First-principles data

compound & symmetry & method & remark & result \\
\hline
Ba₈Sn₂Sb (barium tin antimonide) & C2/m & r²SCAN & - & heat of formation -0.66 eV/atom \\
C₇H₁₄ClN₁₀O₆Sm & P1̄ & r2SCAN+rVV10 shifted to the HSE06 gap & - & long-wavelength index of refraction 1.70; electronic contribution to the dielectric constant 2.87; 589 nm refractive index 1.72; long-wavelength Δn 0.202; double refraction for 589 nm light 0.217; Abbe number V_d 43 \\
Fe3Pt3Cu2 & Immm & r²SCAN & - & net magnetization 1.13 T; P(E_F) -29 % \\
Sc-Zr-Pd compound ScZrPd₆ & P4/mmm & r²SCAN & metallic, and in good metals electrons carry most of the heat & electronic thermal conductivity from the Wiedemann–Franz law at room temperature 100 W/(m K); Pugh ratio (K/G) 2.12; longitudinal sound velocity v_L 5.27 km s⁻¹; shear wave velocity 2.84 km s⁻¹; mean sound velocity v_m 3.17 km s⁻¹; θ_D 376 K; theoretical minimum κ_L 0.97 W/(m K) \\
SrYAgSe₃ (strontium yttrium silver selenide) & Pnma & HSE & - & calculated bandgap 2.19 eV \\
Ba₃IrC₄ (barium iridium carbide) & C2/m & r²SCAN & - & heat of formation -0.24 eV/atom \\
Mg-Zr-Pt compound Mg₂ZrPt₃ & P3̄m1 & r²SCAN & - & mean Bader effective charge Q_B of Mg 1.62 e; mean Bader effective charge Q_B of Zr 1.87 e; mean Bader effective charge Q_B of Pt -1.71 e \\
Cm₂Tc₂O₇ & Fd3̄m & r2SCAN shifted to the HSE06 gap & - & long-wavelength index of refraction 2.38; electronic contribution to the dielectric constant 5.69; 589 nm refractive index 2.51; Abbe number V_d 13; direct optical absorption onset E_onset at 1 μm⁻¹ 3.00 eV; calculated excess of the optical onset over the energy gap 0.23 eV \\
SrMnSn2Br8 & P2/m & r2SCAN+U+rVV10 & - & average volume per atom 32.9 A^3/atom \\
La-Cu-In compound La₂CuIn₈ & P4/mmm & r²SCAN & - & volume-normalised absorption cross-section of a small spherical particle in water over 400–700 nm 15 μm²/μm³; volume-normalised absorption cross-section of a small spherical particle in water over 700–1350 nm 3.4 μm²/μm³ \\
Sr-Ca-Mg compound SrCa₅Mg₂ & Immm & r²SCAN & - & 44 component of the elastic stiffness tensor in Voigt notation 13.6 GPa; 55 component of the elastic stiffness tensor in Voigt notation 8.1 GPa; 66 component of the elastic stiffness tensor in Voigt notation 9.1 GPa \\
Nb-Mo-Zn compound Nb₆MoZn & I4/mmm & r²SCAN & - & bare plasma frequency ω_pl 4.81 eV; v_F,rms 3.65 ×10⁵ m/s; ρλ 8.71 ×10⁻¹⁶ Ω m²; lowest Drude plasma frequency 4.20 eV; largest intraband plasma frequency 5.08 eV; ρ × λ (best axis) 7.97 ×10⁻¹⁶ Ω m² \\
LiAgGa2Te4 & I-4 & r2SCAN+rVV10 & - & average volume per atom 29.7 A^3/atom \\
BaAg₂SiTe₂S₂ & C2 & r2SCAN+rVV10 & - & EFG V_zz (Ag) -11.3 ×10²¹ V/m²; EFG asymmetry parameter η at the Ag site 0.60; EFG V_zz (Ba) -3.58 ×10²¹ V/m²; EFG asymmetry parameter η at the Ba site 0.40; magnitude of the Ba quadrupole coupling constant 20.4 MHz; highest ν_NQR(Ba) 10.5 MHz \\
Na₂Li₂TcO₄ (sodium lithium technetium oxide) & C2/m & r²SCAN & - & average volume per atom 11.2 A^3/atom \\
SrAlVO₅ (strontium aluminum vanadium oxide) & C2/c & r²SCAN & - & EFG V_zz (Sr) 9.60 ×10²¹ V/m²; EFG asymmetry parameter η at the Sr site 0.23; magnitude of the Sr quadrupole coupling constant 70.8 MHz; highest ν_NQR(Sr) 11.8 MHz; EFG V_zz (Al) -6.53 ×10²¹ V/m²; EFG asymmetry parameter η at the Al site 0.28 \\
argentous fluoride & Pm3̄m & r²SCAN & - & nearest-neighbour Ag–F distance 2.58 Å \\
AgPdF4 & C2/m & r²SCAN & - & 11 component of the elastic stiffness tensor in Voigt notation 85.5 GPa; 12 component of the elastic stiffness tensor in Voigt notation 26.8 GPa; 13 component of the elastic stiffness tensor in Voigt notation 49.8 GPa; 22 component of the elastic stiffness tensor in Voigt notation 142 GPa; 23 component of the elastic stiffness tensor in Voigt notation 75.4 GPa; 33 component of the elastic stiffness tensor in Voigt notation 132 GPa \\
Ba₃AlS₅ (barium aluminum sulfide) & I4/mcm & r2SCAN+rVV10 & - & density of states at the Fermi energy 0.74 per eV per atom \\
Fr₂Hf(BO₃)₂ & R3̄m & r²SCAN & - & calculated bandgap 3.32 eV \\
Sr-La-Ag compound SrLaAg₂ & Amm2 & r²SCAN & - & EFG V_zz (Sr) -2.45 ×10²¹ V/m²; EFG asymmetry parameter η at the Sr site 0.54; magnitude of the Sr quadrupole coupling constant 18.0 MHz; highest ν_NQR(Sr) 2.93 MHz; EFG V_zz (La) 3.84 ×10²¹ V/m²; EFG asymmetry parameter η at the La site 0.35 \\
Sc4RhGa2Al & R-3m & r²SCAN & - & volume-normalised absorption cross-section of a small spherical particle in water over 400–700 nm 15 μm²/μm³; volume-normalised absorption cross-section of a small spherical particle in water over 700–1350 nm 6.0 μm²/μm³ \\
Sr₂(SeO₄)F₂ & C2/c & r²SCAN & - & 44 component of the elastic stiffness tensor in Voigt notation 39.7 GPa; 55 component of the elastic stiffness tensor in Voigt notation 23.3 GPa; 66 component of the elastic stiffness tensor in Voigt notation 26.1 GPa; 15 component of the elastic stiffness tensor in Voigt notation -17.7 GPa; 25 component of the elastic stiffness tensor in Voigt notation 10.6 GPa; 35 component of the elastic stiffness tensor in Voigt notation 11.6 GPa \\
hedyphane (Ca₂Pb₃(AsO₄)₃Cl) & - & r²SCAN & - & As 4p orbital occupancy per atom 1.2; centre of gravity of the occupied As 4p states with respect to the top of the valence band -4.79 eV; O 2p orbital occupancy per atom 5.0; centre of gravity of the occupied O 2p states with respect to the top of the valence band -2.59 eV; Cl 3p orbital occupancy per atom 5.5; centre of gravity of the occupied Cl 3p states with respect to the top of the valence band -1.64 eV \\